compound & symmetry & case & method & remark & result \\
\hline
ClNaSeSr & R3m, rhombohedral & - & PBEsol & - & static permittivity 9 \\
SSe$_{3}$TaW & Pm, monoclinic & +1.5% (001) biaxial strain, out-of-plane dimension fixed & r2SCAN & - & density of states within about 0.2 eV of the Fermi level 0.448 states/eV per atom \\
CdMg$_{2}$O$_{4}$Zn & Amm2, orthorhombic & - & PET-OMAD-S+D3(BJ) (machine-learned potential) & without LO-TO splitting & top optical phonon 589 cm⁻¹ \\
FH$_{2}$K$_{2}$Na & Cm, monoclinic & +2.4% (001) biaxial strain, out-of-plane dimension fixed & DD-RSH-CAM & - & computed band gap 6.4 eV \\